DFT results

## W_In with added H near the a-Al2O3/a-In3GaZn2O8 interface, 0.3 Å deep in a-In3GaZn2O8, measured from interface 1
HSE06 results
remark: one site in one model
total spin magnetization in charge state +2: 0.00 μB

## magnesium interstitial in amorphous Si2N2O, charge state 0, averaged over cells
r²SCAN results
remark: a learned potential made the glass; the guest binds to a flaw of the glass in some cells
total magnetization at the starting point of the migration path: 0 μB
Mg nearest-neighbor distance before migration: 1.90 Å
host strain energy at the start of the migration path: 6.35 eV

## Al adatom defect on a suspended 1T-SnSe2 monolayer
HSE06 results
remark: such sites, shapes and spins missed their lab check
M_tot (spin only, q = +2): 1 μB
nearest-neighbor distance of the Al atom (to Se) in the +2 charge state: 2.35 Å
Bader charge of the Al atom in charge state +2: 2.09 e
M_tot (spin only, q = +1): 0.0 μB
nearest-neighbor distance of the Al atom (to Se) in the +1 charge state: 2.39 Å
Bader charge of the Al atom in charge state +1: 2.12 e

## vacant O site near the interface of (001)-oriented monoclinic HfO2 on amorphous SiO2, site bonded to 2 Hf atoms, 0.8 Å on the monoclinic HfO2 side of interface 2
HSE06 results
remark: one site in one model
total spin magnetization in charge state 0: 0.00 μB
shortest Hf–Hf internuclear distance across the vacancy with defect charge q = 0: 3.23 Å

## vacancy–substitutional complex V_S–Y_W in a freestanding 2H-WS2 sheet
HSE06 results
remark: the spin is unsure; may be a broken-symmetry spin state; such sites, shapes and spins missed their lab check
M_tot (spin only, q = +1): 0.0 μB
M_tot (spin only, q = -1): 0.0 μB

## an adatom of Cl on free-standing monolayer 1T-ZrS2
HSE06 results
remark: such sites, shapes and spins missed their lab check
M_tot (spin only, q = +1): 0.0 μB
nearest-neighbor distance of the Cl atom (to S) in the +1 charge state: 2.00 Å
elevation of the chlorine atom above the sheet's outer plane of atoms with charge +1: 1.91 Å
Bader charge of the Cl atom in charge state +1: -0.17 e
M_tot (spin only, q = 0): 1 μB
nearest-neighbor distance of the Cl atom (to Zr) in the 0 charge state: 2.59 Å

## one H2 molecule on free-standing monolayer h-BN with a single N vacancy, the relaxed defect's two sides differ, and one is called the upper, dissociated and chemisorbed
r2SCAN+rVV10 results
remark: one such state, which may not be the lowest
net spin magnetisation: 1 μB

## one argon atom on free-standing single-layer hexagonal BN containing a single nitrogen vacancy, at the permeation transition state, relaxed defect with two inequivalent sides, one labeled upper
rev-vdW-DF2 on r2SCAN+rVV10 geometries results
net spin magnetisation: 1 μB
size of the largest atomic moment that opposes the main one (in its PAW sphere): 0.32 μB
size of the largest atomic moment (in its PAW sphere): 0.35 μB

## O vacancy with added Cl near the interface of orthorhombic Hf0.5Zr0.5O2(100) on amorphous SiO2, d = 0.3 Å from interface 1, in the o-Hf0.5Zr0.5O2 region
HSE06 results
remark: one site in one model
total spin magnetization in charge state -1: 0.00 μB
nearest-neighbour distance of the Cl atom (Cl–Hf), q = -1: 2.468 Å
IAO partial charge on Cl (charge state -1): -0.26 e

## a C vacancy near the interface of SiO2 on the polar faces of 4H-SiC, 1.3 Å into the 4H-SiC from interface 1, the Si face, (0001), of 4H-SiC against SiO2, at a site bonded to 4 Si
HSE06 results
remark: one site in one model
total spin magnetization in charge state 0: 0.00 μB
shortest Si–Si internuclear distance across the vacancy with defect charge q = 0: 2.69 Å

## Te-site OH substitutional in a freestanding trigonal-prismatic (2H) MoTe2 monolayer
HSE06 results
remark: the same atoms are lower as another defect; may be a broken-symmetry spin state; such sites, shapes and spins missed their lab check
M_tot (spin only, q = 0): 1 μB
M_tot (spin only, q = -2): 1 μB

## interstitial H near the interface of amorphous HfO2 on amorphous In2O3, 6.8 Å into the amorphous In2O3 from interface 2, bonded to 1 O at charge +1, bonded to 2 In at charge -1
HSE06 results
remark: one site in one model
total spin magnetization in charge state +1: 0.00 μB
nearest-neighbour distance of the H atom (H–O), q = +1: 0.969 Å
IAO partial charge on H (charge state +1): 0.36 e